Simulation summary

Calculations on the gas-phase reaction CoCp(CO)(PF3) → CoCp(PF3) + CO with a collision-limit estimate on PBE0-D3(BJ) (remark: not checked against measurements) yield a log10 of an upper bound on the high-pressure rate constant in s⁻¹ (200 °C) of 3.2, a log10 of an upper bound on the high-pressure rate constant in s⁻¹ (300 °C) of 5.9 and a log10 of an upper bound on the high-pressure rate constant in s⁻¹ (400 °C) of 7.8.

With a collision-limit estimate on r2SCAN-D4//PBE0-D3(BJ), we obtain for the gas-phase reaction SbCl2(SH) → SbCl2 + SH (remark: not checked against measurements) a log10 of an upper bound on the high-pressure rate constant in s⁻¹ (200 °C) of -10.2, a log10 of an upper bound on the high-pressure rate constant in s⁻¹ (300 °C) of -5.4 and a log10 of an upper bound on the high-pressure rate constant in s⁻¹ (400 °C) of -2.0.

With a collision-limit estimate on PBE0-D3(BJ), we obtain for the gas-phase reaction SeHEt → SeH + Et (remark: not checked against measurements) a log10 of an upper bound on the high-pressure rate constant in s⁻¹ (200 °C) of -10.3, a log10 of an upper bound on the high-pressure rate constant in s⁻¹ (300 °C) of -5.3 and a log10 of an upper bound on the high-pressure rate constant in s⁻¹ (400 °C) of -1.9.

With a collision-limit estimate on PBE0-D3(BJ), we obtain for the gas-phase reaction TaF5(OMe2) → TaF5 + Me2O (remark: not checked against measurements) a log10 of an upper bound on the high-pressure rate constant in s⁻¹ (200 °C) of 7.3, a log10 of an upper bound on the high-pressure rate constant in s⁻¹ (300 °C) of 9.1 and a log10 of an upper bound on the high-pressure rate constant in s⁻¹ (400 °C) of 10.3.

Calculations on the gas-phase reaction BMe2(NiPr2) → BMe2 + NiPr2 with a collision-limit estimate on ωB97M(2)//PBE0-D3(BJ) (remark: not checked against measurements) yield a log10 of an upper bound on the high-pressure rate constant in s⁻¹ (200 °C) of -34.6, a log10 of an upper bound on the high-pressure rate constant in s⁻¹ (300 °C) of -24.9 and a log10 of an upper bound on the high-pressure rate constant in s⁻¹ (400 °C) of -18.1.

Calculations on the gas-phase reaction LaCl2(SH) → LaCl2 + SH with a collision-limit estimate on ωB97M-V//PBE0-D3(BJ) (remark: not checked against measurements) yield a log10 of an upper bound on the high-pressure rate constant in s⁻¹ (200 °C) of -27.2, a log10 of an upper bound on the high-pressure rate constant in s⁻¹ (300 °C) of -19.5 and a log10 of an upper bound on the high-pressure rate constant in s⁻¹ (400 °C) of -14.1.

With a collision-limit estimate on PBE0-D3(BJ), we obtain for the gas-phase reaction PH2I → PH2 + I (remark: not checked against measurements) a log10 of an upper bound on the high-pressure rate constant in s⁻¹ (200 °C) of -7.4, a log10 of an upper bound on the high-pressure rate constant in s⁻¹ (300 °C) of -3.3 and a log10 of an upper bound on the high-pressure rate constant in s⁻¹ (400 °C) of -0.5.

Calculations on the gas-phase reaction [InCl3]2 → 2 InCl3 with a collision-limit estimate on PBE0-D3(BJ) (remark: not checked against measurements) yield a log10 of an upper bound on the high-pressure rate constant in s⁻¹ (200 °C) of 4.9, a log10 of an upper bound on the high-pressure rate constant in s⁻¹ (300 °C) of 7.3 and a log10 of an upper bound on the high-pressure rate constant in s⁻¹ (400 °C) of 9.0.